Calculated properties

Calculations on Ti4CN3 (space group Cmmm) (+2% biaxial strain in the (001) plane, other dimensions held) with GFN1-xTB (tight binding) yield a strain energy Es of 13.74 meV atom⁻¹ and a mean in-plane stress σ∥ (positive = tensile) of 10.29 GPa. Calculations on ScIn2YN4 (space group P3m1) (-1.5% biaxial strain in the (11-20) plane) with DFT (PBEsol) yield a strain energy Es of 2.996 meV atom⁻¹ and a mean in-plane stress σ∥ (positive = tensile) of -1.859 GPa. Calculations on Ge2Si (space group C2/m) (+1% biaxial strain in the (001) plane, other dimensions held) with GFN1-xTB (tight binding) yield a strain energy Es of 2.450 meV atom⁻¹ and a mean in-plane stress σ∥ (positive = tensile) of 1.621 GPa. Calculations on Pb3HfNb2O9 (space group Cmmm) (-2.4% biaxial strain in the (001) plane) with SevenNet-0 (machine-learned potential) yield a strain energy Es of 17.56 meV atom⁻¹ and a mean in-plane stress σ∥ (positive = tensile) of -8.747 GPa. Calculations on rock-salt PbTe (space group Fm-3m) (+2.4% biaxial strain in the (111) plane) with GFN1-xTB (tight binding) yield a strain energy Es of 7.677 meV atom⁻¹ and a mean in-plane stress σ∥ (positive = tensile) of 1.663 GPa. Calculations on In3N2As (space group Imm2) (-1% biaxial strain in the (001) plane) with SevenNet-l3i5 (machine-learned potential) yield a strain energy Es of 1.002 meV atom⁻¹ and a mean in-plane stress σ∥ (positive = tensile) of -0.822 GPa. Calculations on Zn5S2Se2Te (space group I-4m2) (+3% uniaxial strain along [001]) with DFT-LDA yield a strain energy Es of 3.299 meV atom⁻¹ and a σ (uniaxial, tension positive) of 1.694 GPa. With GFN1-xTB (tight binding), we obtain for ordered W0.5Mo0.5Se2 (space group P-6m2) (+2.4% shear strain between [1-100] and [11-20]) a strain energy Es of 2.213 meV atom⁻¹ and a shearing stress (τ) of 1.524 GPa.